CrTi(PO4)2 (space group #1) | r2SCAN+U | electrons per atom (filled shells, O 2p): 5.0 | band centre from the valence band top (filled shells, O 2p): -5.50 eV
CaPdPtGa2 (space group #119) | r2SCAN meta-GGA | electrons per atom (filled shells, Ga 4p): 2.4 | band centre from the Fermi level (filled shells, Ga 4p): -3.17 eV
Ac5O4(SeO3)2Cl3 (space group #12) | r2SCAN meta-GGA | electrons per atom (filled shells, Ac 6d): 1.1 | band centre from the valence band top (filled shells, Ac 6d): -2.14 eV | electrons per atom (filled shells, Ac 5f): 0.4 | band centre from the valence band top (filled shells, Ac 5f): -1.60 eV | electrons per atom (filled shells, Se 4p): 2.1 | band centre from the valence band top (filled shells, Se 4p): -5.41 eV
Sr3UN4 (space group #13) | r2SCAN meta-GGA | electrons per atom (filled shells, U 6d): 2.1 | band centre from the valence band top (filled shells, U 6d): -2.30 eV | electrons per atom (filled shells, U 5f): 2.6 | band centre from the valence band top (filled shells, U 5f): -1.11 eV | electrons per atom (filled shells, N 2p): 4.3 | band centre from the valence band top (filled shells, N 2p): -1.39 eV
Ac2MgSnO6 (space group #14) | r2SCAN meta-GGA | electrons per atom (filled shells, Sn 5p): 0.8 | band centre from the valence band top (filled shells, Sn 5p): -3.44 eV | electrons per atom (filled shells, O 2p): 5.0 | band centre from the valence band top (filled shells, O 2p): -1.64 eV
CsPaTe2Cl (space group #11) | r2SCAN+rVV10 | electrons per atom (filled shells, Cs 5p): 6.0 | band centre from the valence band top (filled shells, Cs 5p): -9.01 eV | electrons per atom (filled shells, Pa 6d): 2.4 | electrons per atom (filled shells, Pa 5f): 1.8 | band centre from the valence band top (filled shells, Pa 5f): -0.78 eV | electrons per atom (filled shells, Te 5s): 1.7
AgInZrTe3 (space group #11) | r2SCAN+rVV10 | electrons per atom (filled shells, Ag 4d): 9.8 | band centre from the valence band top (filled shells, Ag 4d): -5.19 eV | electrons per atom (filled shells, In 5s): 1.8 | band centre from the valence band top (filled shells, In 5s): -4.02 eV | electrons per atom (filled shells, In 5p): 1.2 | electrons per atom (filled shells, Zr 4d): 2.9
YPd2Zn (space group P63/mmc) | r2SCAN meta-GGA | electrons per atom (filled shells, Y 4d): 2.0 | band centre from the Fermi level (filled shells, Y 4d): -2.59 eV | electrons per atom (filled shells, Pd 4d): 9.4 | band centre from the Fermi level (filled shells, Pd 4d): -3.23 eV | electrons per atom (filled shells, Zn 3d): 10 | band centre from the Fermi level (filled shells, Zn 3d): -7.32 eV